First-principles data

Q: What does r2SCAN give for orthorhombic Sc3Cu4Ge2Si2 in Immm, no. 71?
A: The ħω_p (intraband, unscreened) is 3.13 eV, the smallest principal Drude plasma energy ħω_p is 2.40 eV, the lowest plasmon energy is 16.13 eV, the solar absorptance α_s (opaque) is 48 %, the visible light transmittance of a 10 nm film is 20 % and the spectral extent of optical hyperbolicity is 0.00 eV.

Task: estimate the r2SCAN result for Y3Mg3Pt2Ag in P-62m.
Answer: n(Y 4d) per atom summed over filled states 2.2, mean energy of the filled yttrium 4d states measured from the Fermi level -2.20 eV, n(Pt 5d) per atom summed over filled states 9.1, mean energy of the filled platinum 5d states measured from the Fermi level -3.48 eV, n(Ag 4d) per atom summed over filled states 9.8 and mean energy of the filled silver 4d states measured from the Fermi level -5.61 eV

Q: What does r²SCAN shifted to the HSE06 gap give for tetragonal BeCdSi2As4 in I-4, no. 82?
A: The n(0) is 3.20, the high-frequency dielectric constant is 10.2, the real part of the complex refractive index at 589 nm is 3.79, the static electronic birefringence is 0.037, the Δn at 589 nm is 0.167 and the optical absorption edge at 1 μm⁻¹ (direct transitions only) is 2.04 eV.

Task: estimate the r2SCAN result for SrPd4SnAs2 in P4/mmm.
Answer: Fermi-level density of states g(E_F) in the presence of SOC 0.39 per eV per atom

Task: estimate the r²SCAN+rVV10 result for monoclinic C8H16Br2S2Se in C2/c, no. 15.
Answer: n(C 2p) per atom summed over filled states 3.2, n(H 1s) per atom summed over filled states 0.7, centre of gravity of the occupied H 1s states with respect to the top of the valence band -5.53 eV, n(Se 4p) per atom summed over filled states 3.8, n(S 3p) per atom summed over filled states 3.9 and n(Br 4p) per atom summed over filled states 5.4

Task: estimate the r2SCAN result for orthorhombic Y2PdCu3 in Pmm2, no. 25.
Answer: ρλ along the worst axis 16.8 ×10⁻¹⁶ Ω m²

Q: What does HSE06 give for tetragonal InVBr2F in P4/mmm, no. 123?
A: The largest sphere-integrated V moment magnitude is 2.21 μB.

Q: What does r2SCAN give for Pd2CuBi in Fm-3m?
A: The V/N is 16.9 Å³ per atom.

Task: estimate the r2SCAN result for monoclinic ZrCrFe in C2/m, no. 12.
Answer: formation energy per atom 0.01 eV per atom

Task: estimate the HSE06 result for tetragonal Ag2MnSnS4 in I-4, no. 82.
Answer: theoretical energy gap 1.80 eV
Experimentally, Ag2MnSnS4 (monoclinic) has a band gap of 2.0 eV.

Q: What does r²SCAN+U shifted to the HSE06 gap give for Fr3VCl6·4H2O in Immm?
A: The refractive index along the a axis at 589 nm is 1.59, the RI at 589 nm (along b) is 1.63 and the index of refraction along c at a wavelength of 589 nm is 1.58.

Task: estimate the r2SCAN result for monoclinic Sr3Al2Si4 in C2/m, no. 12.
Answer: wavelength of the reflectance dip 580 nm and dip reflectance 27 %

Task: estimate the r2SCAN result for orthorhombic Ca3Pd2Sb3 in Cmcm, no. 63.
Answer: ρλ along the worst axis 57.9 ×10⁻¹⁶ Ω m²

Task: estimate the r2SCAN result for tetragonal SrLa2Mn6Ge6 in I4/mmm, no. 139.
Answer: G 52.9 GPa, E 127 GPa, Poisson ratio (ν) 0.20, density ρ 6.29 g/cc, bulk modulus −V(∂P/∂V) 71.6 GPa and universal anisotropy factor A_U 0.15

Task: estimate the r²SCAN+rVV10 result for tetragonal CaLa2SnO in P4/mmm, no. 123.
Answer: reflectivity at 450 nm 44 %, reflectivity at 550 nm 39 %, reflectivity at 633 nm 37 % and reflectivity at 650 nm 37 %

Q: What does r²SCAN+rVV10 give for monoclinic OsC3O3I2 in C2/m, no. 12?
A: The E(VB) − E(VB−1) is 0.00 eV.